DFT results

r2SCAN meta-GGA run on Na₂BSO₄F₃ (P-1) finished: atomic volume = 11.8 A^3/atom
diffusion Monte Carlo on cohesion (with LDA's fixed nodes, against r2SCAN) run on Al₂TeSe₂ (I4₁md) finished: DMC correction to the cohesive energy = 0.06 eV atom⁻¹
r2SCAN+rVV10 run on cubic elpasolite cesium sodium yttrium fluoride finished: atomic volume = 17.9 A^3/atom
r2SCAN meta-GGA run on stannite Cu₂ZnSiTe₄ (I-42m) finished: B_0 = 56 GPa
r2SCAN meta-GGA run on Pb₄Hf₃TeO₁₃ (10-11) (R3m) (remark: may be polar) finished: surface energy per unit area = 1.02 J/m2
r2SCAN+rVV10 run on BaMgSe₂ (Cmcm) finished: magnetic moment = 0.00 μ_B/atom
r2SCAN meta-GGA run on Li₃Al₂ (R-3m) finished: ΔH_f = -0.19 eV atom⁻¹
HSE06 hybrid DFT run on Tl₃FeO₆ (R-3) finished: site magnetic moment (max.) = 4.07 μB, magnetisation μ_0M = 0.00 T, energetic preference for ferromagnetism over the lowest-lying alternative ordering = -14 meV per magnetic atom
r2SCAN+rVV10 run on Tl₂GeAs₂S₆ (P-3) finished: modulus of elasticity in shear = 20 GPa, Young's modulus E = 51 GPa
rev-vdW-DF2 run on Ga2BiSb (I-42d) finished: ρ_calc = 6.27 g/cm³, electronic density of states at the Fermi level N(E_F) = 0.05 per eV per atom
derived from diffusion Monte Carlo on cohesion (with LDA's fixed nodes) and from the RPA on formation and cohesion (on r2SCAN's orbitals) run on Ba4MgSi2N6 (Fddd) finished: RPA underestimation of the cohesive energy = 0.13 eV atom⁻¹
r2SCAN meta-GGA run on Zr₂Rh₅Ga (113) (P4/mmm) finished: work function = 4.27 eV